DFT (PBEsol) predicts that Cu<sub>5</sub>Al<sub>3</sub> [Cmmm] has a B<sub>0</sub> of 141 GPa.
hybrid DFT (HSE06) gives Sr<sub>4</sub>PtAu [P4/mmm] a B<sub>0</sub> of 29 GPa.
DFT (PBEsol) gives LaPt2Al3 [P6/mmm] a B<sub>0</sub> of 130 GPa.
DFT (PBEsol) gives NbNiSi [Imma] a B<sub>0</sub> of 232 GPa.
PET-OMat-S (machine-learned potential) gives TaWCu<sub>2</sub> [Pm] a B<sub>0</sub> of 199 GPa.
DFT (LDA) gives GeIn<sub>2</sub>Te<sub>4</sub> [R-3m] a B<sub>0</sub> of 37 GPa.
DFT (r2SCAN) gives LaIn<sub>2</sub>NC<sub>2</sub> [P-3m1] a B<sub>0</sub> of 128 GPa.
DFT (PBEsol) gives W<sub>2</sub>MoB<sub>2</sub> [P4/mbm] a B<sub>0</sub> of 341 GPa.
DFT (r2SCAN) gives CuAu-ordered AlGaN2 [P-4m2] a B<sub>0</sub> of 202 GPa.
DFT (PBEsol) predicts that ZnIn<sub>2</sub>SiO<sub>6</sub> [R3] has a B<sub>0</sub> of 138 GPa.
DFT (PBEsol) predicts that MgZn2CdTeSSe2 [Pm] has a B<sub>0</sub> of 55 GPa.
DFT (PBEsol) predicts that SrCoSi [P4/nmm] has a B<sub>0</sub> of 41 GPa.
PET-OMAD-S (machine-learned potential) gives Pt2CdGa [P4/mmm] a B<sub>0</sub> of 162 GPa.
PET-OMat-S (machine-learned potential) gives VPd3Se4 [P-43m] a B<sub>0</sub> of 32 GPa.
DFT (PBEsol) gives tetragonal BeAg2SnSe4 [I-4, No. 82] a B<sub>0</sub> of 60 GPa.
PET-OMAD-S (machine-learned potential) predicts that Co2AlSi3 [Pn-3m] has a B<sub>0</sub> of 158 GPa.